First-principles data

α-Al2O3 in R-3c, Hf on Al's site next to interstitial O, charge 0, spin 1/2, about C1 symmetry, nucleus: Al with 6 O at 1.84 to 2.00 Å, 1.84 Å from the atom with the most spin | r2SCAN on HSE06 geometries (remark: this charge is never the stable one) | ²⁷Al quadrupolar coupling constant: 4.13 MHz | N↑ − N↓ in the atom's Voronoi cell: -0.007 electrons
wurtzite AlN in P63mc, As on Al's site, charge +1, spin 1/2, about Cs symmetry, nucleus: Al with 4 N at 1.88 to 1.90 Å, 8.01 Å from the atom with the most spin, mean of 2 alike | PBEsol on HSE06 geometries (remark: this charge is never the stable one) | ²⁷Al quadrupolar coupling constant: 1.70 MHz | N↑ − N↓ in the atom's Voronoi cell: 0.002 electrons